First-principles data

1. monoclinic fluorine in C2/m, No. 12, at 3 GPa: PBEsol+D3(BJ) volume 11.6 Å³/atom
2. tetragonal ordered Mg₀.₅Zn₀.₅Hf in P4mm, No. 99: r2SCAN meta-GGA volume 20.0 Å³/atom
3. TiTa2NbC2 in Pm: MACE-MPA-0 (machine-learned potential) volume 13.7 Å³/atom
4. rhombohedral MgZn₆Se₅Te₂ in R3m, No. 160: r2SCAN meta-GGA volume 24.9 Å³/atom